Computed values

compound & symmetry & system & theory & remark & result \\
\hline
bixbyite In2O3 & Ia-3 & Zn on In's site next to interstitial H, charge 0, on the In site with 6 O at 2.13 to 2.23 Å, atom: In with 6 O at 2.12 to 2.50 Å, 3.4 Å from the defect & PBEsol ΔSCF on r2SCAN geometries & such values missed their lab check, which had only other elements & In 3d XPS chemical shift vs. the equivalent site in the defect-free crystal 0.22 eV; In 3d BE shift referenced to the mean over In sites in the pristine host 0.23 eV \\
amorphous In-Ga oxide (In:Ga = 3:1) & - & In atom (with a share of the trapped electrons; neighbours O at 2.12, 2.12, 2.20 and 2.30 Å; nearest metal In at 2.84 Å; 4.92 Å from the defect) at interstitial H (charge -1; as a hydroxyl; nearest metals In at 2.6 Å, In at 2.7 Å, In at 2.8 Å, In at 2.9 Å and In at 3.1 Å) & LAK ΔSCF on r2SCAN geometries & not checked against measurements; a learned potential made the glass; it may ionize in a larger cell; metals trap two of the electrons, and in HSE06 such forms are almost never as stable as charge +1; without the cell's charged background, about 0.2 eV higher per unit of positive charge & E$_{B}$(In 3d) − ⟨E$_{B}$(In 3d, defect-free film)⟩ -0.30 eV \\
amorphous InGaZnO$_{4}$ generated with a cooling rate of 3 K/ps & - & In atom (neighbours O at 2.05, 2.07, 2.08, 2.20 and 2.29 Å; nearest metal Zn at 3.15 Å; 2.67 Å from the defect) at interstitial H (charge +1; as a hydroxyl; nearest metals In at 2.5 Å, In at 2.7 Å, In at 2.7 Å, Zn at 2.7 Å and Ga at 2.7 Å) & LAK ΔSCF on r2SCAN geometries & not checked against measurements; a learned potential made the glass; without the cell's charged background, about 0.2 eV higher per unit of positive charge & E$_{B}$(In 3d) − ⟨E$_{B}$(In 3d, defect-free film)⟩ 0.46 eV \\
amorphous In-Ga-Zn-O (In:Ga:Zn = 1:2:1) & - & In atom (with a share of the trapped electrons; neighbours O at 2.14, 2.15, 2.21 and 2.41 Å; nearest metal Ga at 2.67 Å; 1.85 Å from the defect) at an O vacancy holding one H (charge -1; as H on metal; the missing O was bonded to 2 In and 1 Ga; nearest metals Ga at 1.6 Å, In at 1.9 Å, In at 2.3 Å, In at 3.2 Å and Zn at 3.3 Å) & LAK ΔSCF on r2SCAN geometries & not checked against measurements; a learned potential made the glass; metals trap two of the electrons, and in HSE06 such forms are almost never as stable as charge +1; without the cell's charged background, about 0.2 eV higher per unit of positive charge & E$_{B}$(In 3d) − ⟨E$_{B}$(In 3d, defect-free film)⟩ -0.28 eV \\